Simulation summary

Calculations on an S atom (in C2H5S; bonded to C, and to Hf of the surface) of reacted EtSH (split into C2H5S (on Hf) and H (on O)) on bare a-HfO$_2$ surface (adsorbed at a surface density of 0.84 × 10¹⁴ per cm²) with HSE06 ΔSCF on r2SCAN+rVV10 geometries (remark: not checked against measurements; one small patch, and a learned potential made the glass; other products may be lower) yield a core-level S 2p3/2 binding-energy shift (relative to S bonded to H and C in gaseous EtSH) of -2.74 eV.

Calculations on the band of the antisymmetric deformation of CH3 bonded to C (mixed with the scissor of CH2 bonded to two C; 2 modes per cell) at the reacting site after the step O-H* + O-Si(nPr)Cl2* → (O)2Si(nPr)Cl* + HCl (earlier: Si(nPr)Cl3 binds at O-H and loses Cl as HCl) on a-SiO$_2$ terminated by OH at an areal density of 4.1 nm⁻² (simulation cell of 1.5 nm²) with r2SCAN+rVV10 (remark: not checked against measurements; one small patch, and a learned potential made the glass; the product may have lower forms) yield an infrared intensity (per cell, field normal to the surface) of 3.0 km/mol.

Calculations on bromine at a substitutional site in diamond cubic silicon (charge state +2, 1 unpaired electron, free-carrier scattering neglected, defect concentration 1 × 10²⁰ cm⁻³) with r2SCAN + T-matrix and Boltzmann transport (remark: this method missed its lab check on dopants that give free carriers; leaves out scattering by the defect's spin or reorientation; rough, as an atom is too loosely held to be harmonic) yield a mean phonon-defect scattering rate (1 THz) of 1.2 ns⁻¹, a mean phonon-defect scattering rate (1.5 THz) of 100 ns⁻¹, a mean phonon-defect scattering rate (2 THz) of 38 ns⁻¹, a mean phonon-defect scattering rate (3 THz) of 130 ns⁻¹, a mean phonon-defect scattering rate (4 THz) of 160 ns⁻¹ and a mean phonon-defect scattering rate (6 THz) of 100 ns⁻¹.